First-principles data

When the (110) surface of Sr3Zn2Sn4 [C2/m] (8.7 Å film) is calculated with r²SCAN+D3(BJ)-ATM, the N(E) within ~0.2 eV of EF is 0.451 states/eV per atom.

When Co3Ni [P63/mmc] is calculated with vdW-DF-cx, the N(E) within ~0.2 eV of EF is 0.690 states/eV per atom, the spin polarization near the Fermi level is -54.46 % and the largest local magnetic moment (spin contribution) is 1.602 μ_B.

We ran DFT (r2SCAN) on the (100) surface of MgPt5Ag2 [I4/mmm] (9.8 Å film) and found that its N(E) within ~0.2 eV of EF is 0.678 states/eV per atom.

We ran hybrid DFT (HSE06) on a (100) film of TaWMo (about 13 Å thick, with Co for the outermost Mo) and found that its N(E) within ~0.2 eV of EF is 0.602 states/eV per atom.

When a (10-10)-oriented hR24-WB3 surface (6.0 Å film) is calculated with DFT (PBEsol), the N(E) within ~0.2 eV of EF is 0.383 states/eV per atom.

We ran DFT (PBEsol) on a slab cut parallel to the (100) plane of Mn5Ge (about 7 Å thick, with Fe for the outermost Mn) (remark: doubtful) and found that its N(E) within ~0.2 eV of EF is 0.982 states/eV per atom, its spin polarization near the Fermi level is 7.00 % and its largest local magnetic moment (spin contribution) is 3.317 μ_B.

When Pt3PdNi4 [#99] is calculated with optB88-vdW, the N(E) within ~0.2 eV of EF is 1.474 states/eV per atom, the spin polarization near the Fermi level is -52.73 % and the largest local magnetic moment (spin contribution) is 0.771 μ_B.

We ran hybrid DFT (HSE06) on a slab cut parallel to the (010) plane of Pd6Cu5Ge (about 13 Å thick (on the ordered crystal's own axes), with Ni for the outermost Cu) and found that its N(E) within ~0.2 eV of EF is 0.236 states/eV per atom, its spin polarization near the Fermi level is 3.45 % and its largest local magnetic moment (spin contribution) is 1.053 μ_B.

We ran hybrid DFT (HSE06) on RuNi4Al5 [#83] and found that its N(E) within ~0.2 eV of EF is 0.316 states/eV per atom.

We ran rev-vdW-DF2 on a sheet of MoReS3Se [P2/m] (2 layers) and found that its N(E) within ~0.2 eV of EF is 0.519 states/eV per atom.

When a (100)-oriented TiCoGe surface [#62] (9.2 Å film) is calculated with DFT (r2SCAN), the N(E) within ~0.2 eV of EF is 0.402 states/eV per atom.

We ran v2-sregTM on the (001) surface of Au2Al [I41/amd] (11.4 Å film) and found that its N(E) within ~0.2 eV of EF is 0.284 states/eV per atom.